Calculated properties

Cd4S2TeSe (I-42m) / GLLB-SC / hole effective mass mh* harmonically averaged over directions 0.284 mₑ
HfTiTa2N4 (P2/m) / DFT-r2SCAN / mean nearest-neighbour (NN) distance of tantalum for a coordination number of 6 2.211 Å
In2GaAlAs2P2 (Pmm2), 1/1 SL / DFT (LDA) / volume per atom 23 Å³ per atom
Mg4S2TeSe (R3m), 1/1 SL / MS2 / electron effective mass 0.26 mₑ
MgLaScO4 (I4mm), 1/1 SL / DFT (LDA) / calculated Eg 2.7 eV
PbI2, nanosheet, parallel-stacked bilayer, I on top of Pb / PBE+D3(BJ) / VBM depth below vacuum 6.2 eV
HfSTe, nanosheet, double layer, interlayer rotation 180°, Te at the S top site / PBE+D3(BJ) / density of electronic states g(E) within roughly 0.2 eV on either side of the Fermi level 0.216 states/eV per atom / binding energy per unit area between the two layers 0.280 J m-2
ScY2GaN4 (R-3m) / AM05 / hole effective mass mh* harmonically averaged over directions 0.556 mₑ